Calculated properties

Task: estimate the LDA on PBEsol geometries result for nickel atoms randomly occupying rhodium lattice sites in cubic AlRh (Pm-3m) (2.8 per 100 lattice sites, or 6% of the Rh sites).
Answer: density of states at the Fermi level 0.36 states/(eV atom)

Task: estimate the HSE06 on r²SCAN geometries result for F-43m 3C-SiC with S impurities filling 3.12% of the Si sites (N_S = 1.5×10²¹ cm⁻³) (periodic array of neutral dopants, at the undoped r2SCAN lattice, site symmetry 3m, no spin-orbit coupling) (remark: not checked against measurements; one dopant per cell can't show mixed charge states).
Answer: number of free carriers each dopant contributes to the host bands 0.00

Task: estimate the CCSD(T)//ωB97X-D3(BJ) result for the gas-phase addition of CH3OH to OsO4 to form OsO3(CH3O)(OH) (remark: not checked against measurements).
Answer: molar reaction enthalpy ΔrH at T = 298 K 59.8 kJ mol⁻¹

Q: What does optB86b-vdW on r²SCAN geometries give for Mn migration by the vacancy mechanism in IrO2 (P42/mnm) (on Ir's site, paired with a vacancy of Ir) (remark: the same calculation in r2SCAN missed its lab check; a saddle isn't fully relaxed; a lower path may be missing)?
A: The diffusion activation energy at constant vacancy concentration is 4.10 eV.

Q: What does HSE06 on r²SCAN geometries give for an O atom (bonded to 4 In; 3.78 Å from the defect) at interstitial H (charge -1; as a hydroxyl; nearest metals Zn at 2.5 Å, In at 2.7 Å, In at 2.9 Å, In at 2.9 Å and In at 3.1 Å) in amorphous In-Zn-O with In:Zn = 5:1 (remark: such values missed their lab check; a learned potential made the glass; it may ionize in a larger cell; metals trap two of the electrons, and in HSE06 such forms are almost never as stable as charge +1; includes a lasting rearrangement of the glass)?
A: The ¹⁷O quadrupolar coupling constant C_Q is -3.10 MHz.

Q: What does PBE0-D3(BJ) on r²SCAN+rVV10 geometries give for the reaction C-C + HBr → C-Br + H-C of one molecule with one C-C bond in C96H54 model of a-C:H at 36 at% H (at one 1.58 Å bond picked for a low transition state, with the attacked C bonded to 4 C, and the leaving C to 1 H and 2 C at angles of 110° and 125° to the bond) (remark: the glass is a bond-switching model)?
A: The calculated E_LUMO − E_HOMO at Γ for the starting cell without the molecule is 3.67 eV and the calculated cell bandgap at the Γ point after the reaction is 3.44 eV.

Task: estimate the RPBE on r²SCAN+rVV10 geometries result for a polar orthorhombic Hf0.5Zr0.5O2(111) thin film (space group Pca2_1) with rhodium (111) top and bottom electrodes shorted together (6 cation planes thick, ordered alloy, fcc Rh strained to fit the film, abrupt single-domain model, polarization counted from cubic fluorite, with 1/2 O added and 1/2 H added for each outermost cation at its top interface, polarized toward the top interface) (remark: the same calculation in HSE06 missed its lab check).
Answer: EC − EF at the interface that the polarisation points away from 1.93 eV, Schottky barrier for electrons ΦBn (P toward the contact) 2.30 eV, hole SBH at the interface on the tail side of the polarization vector 2.21 eV and hole SBH at the interface on the head side of the polarization vector 1.84 eV

Q: What does DFT (r2SCAN) give for an extra F atom in amorphous Ru80P20 (in one cell, at the most stable site, with nearby atoms Ru 2.06, Ru 2.11, Ru 2.51, Ru 2.61 Å away) (remark: a learned potential made the glass)?
A: The q_Bader(F) is -0.73 e, the approximate partial molar volume of fluorine (per atom) is 11.1 Å3 and the max. displacement u_max of the host atoms (reached by P) is 1.29 Å.

Q: What does r²SCAN+rVV10 on r²SCAN geometries give for an extra Ti atom in porous organosilicate dielectric (SiCOH) with 2 CH3 : 3 Si (charge 0, mean over cells) (remark: not checked against measurements; the glass is a bond-switching model; charge or spin leaves the guest in some cells; a lower path may be missing; a saddle is unconfirmed)?
A: The energy barrier to migrate 10 Å from the most stable site is 2.83 eV.

Task: estimate the DFT (LDA) result for titanium-doped Hf0.5Zr0.5O2 in the polar Pca2_1 phase, Ti on 12.5% of cation sites (clamped to the polar phase's (001) plane at +2% biaxial strain, in its own lowest orientation, one quasi-random Hf14Zr14Ti4O64 cell) (remark: not checked against measurements).
Answer: min(apc, bpc, cpc) 4.902 Å, intermediate pseudocubic lattice parameter 5.052 Å and largest of the three pseudocubic cell lengths 5.275 Å

Q: What does DFT (r2SCAN) give for the V_Al–S complex in tetragonal Al3Ru2 (I4/mmm) (the lowest of the inequivalent Al sites, S next to 4 Ru and 5 Al, including the vacancy's formation, S taken from H2S with release of H2, removed Al referred to the pure element) (remark: not checked against measurements)?
A: The E_sol (no ZPE) is 1.07 eV and the solution energy E_sol including zero-point energy is 0.99 eV.

Q: What does r²SCAN+rVV10 on rescaled rev-vdW-DF2 geometries give for N absorbed interstitially just under the (10-10) surface of Ru (the most weakly bound atom of an adsorbed layer of 10.1 N atoms/nm² (7 per cell), with the others left on the surface, most stable site up to 2.15 Å deep) (remark: the same calculation in rev-vdW-DF2 missed its lab check on pure metals; metastable, as a structure with another adatom moved lies lower; reference state: metastable, as a structure with two adatoms bonded lies lower)?
A: The ΔE relative to on-surface N is 0.57 eV.